{"formula": "LiNbO3-type MgTiO3", "case": "Sb incorporated on the Ti sublattice (Sb_{Ti})", "xc": "the study of a defect in HSE06 (with r2SCAN's lattice and size correction)", "Sb's donor level below the conduction-band bottom, by HSE06 [eV]": 0.94, "defect's acceptor level by HSE06, above the valence-band top [eV]": 4.35, "defect's deepest level by HSE06, from the nearer band edge [eV]": 0.94}